Computed values

When a Ti–N defect pair (Ti_Hf–N_O) in monoclinic hafnia (P2₁/c, No. 14) (charge 0, spin 1/2, on the O site with 3 Hf at a mean 2.08 Å, about C1 symmetry, nucleus: O with 3 Hf at 2.04 to 2.14 Å, 2.8 Å from the atom with the most spin) is calculated with DD-PBE0 on HSE06 geometries (remark: this charge is never the stable one), the Fermi contact hyperfine coupling a_iso of ¹⁷O is -5.94 MHz, the A_dip(¹⁷O) (A∥ = A_iso + 2A_dip) is -4.13 MHz, the nuclear quadrupole coupling constant of ¹⁷O is -0.62 MHz and the N↑ − N↓ in the atom's Voronoi cell is 0.024 electrons.

We ran r²SCAN on HSE06 geometries on a H–Al defect pair (Hᵢ–Al_Hf) in HZO (Pc, No. 7) (polar orthorhombic phase, Hf and Zr in alternate (001) planes, charge +1, spin 1/2, about C1 symmetry, nucleus: O with 1 Hf at 2.13 Å, 1 Al at 2.14 Å and 1 Zr at 2.28 Å, with the most spin) (remark: a lower, rearranged state exists; in a test radical the isotropic part was over 25% off the all-electron value) and found that its Fermi contact hyperfine coupling a_iso of ¹⁷O is -90.0 MHz and its A_dip(¹⁷O) (A∥ = A_iso + 2A_dip) is -111 MHz.